Simulation summary

| Formula | Symmetry | Theory | V/N [Å³/atom] |
|---|---|---|---|
| Ta2NbVS8 | Pmm2 | r2SCAN+rVV10 | 19.4 |
| SiV5 | Cmmm, no. 65 | DFT-PBEsol | 12.8 |